DFT results

Calculations on one triplet O2 molecule in HfSiO₄ in non-crystalline form (passing through a ring of 2 Hf, 6 Si and 8 O at one cell's bottleneck, centered 1.45 Å from the nearest atom of the glass before gas insertion, closest approach O to O 2.42 Å) with r2SCAN+rVV10 (remark: a learned potential made the glass; bonds of the glass change; the search can miss sites where the gas takes an electron or reacts) yield a length of the jump through the saddle point of 4.9 angstrom, a greatest start-to-end displacement of an atom of the glass matrix in the activated hop of 0.3 angstrom, a barrier height of that single hop above the higher of its two minima, at coarser numerical settings of 0.56 eV and a barrier height of that single hop above the lower of its two minima, at coarser numerical settings of 0.63 eV.

Calculations on one He atom in reduced-density amorphous SiO₂ (closest guest–host pair He···O at 3.30 Å, in one cell's bottleneck centred 3.31 Å from the nearest atom of the glass without the guest) with r2SCAN+rVV10 (remark: the glass is a bond-switching model; the top is approximate, as no saddle converged) yield a length of the jump through the saddle point of 3.0 angstrom, a greatest start-to-end displacement of an atom of the glass matrix in the activated hop of 0.1 angstrom, a barrier height of that single hop above the higher of its two minima, at coarser numerical settings of 0.00 eV and a barrier height of that single hop above the lower of its two minima, at coarser numerical settings of 0.01 eV.

Calculations on one CO molecule in phosphosilicate glass with one P to eight Si (modelled as Si32P4O74) (at one cell's bottleneck, in a ring of 9 Si, 1 P and 10 O atoms, centred 2.22 Å from the nearest atom of the undisturbed glass, closest contact C to O 2.46 Å) with r2SCAN+rVV10 (remark: the glass is a bond-switching model) yield a length of the jump through the saddle point of 5.5 angstrom, a greatest start-to-end displacement of an atom of the glass matrix in the activated hop of 0.3 angstrom, a barrier height of that single hop above the higher of its two minima, at coarser numerical settings of 0.13 eV and a barrier height of that single hop above the lower of its two minima, at coarser numerical settings of 1.24 eV.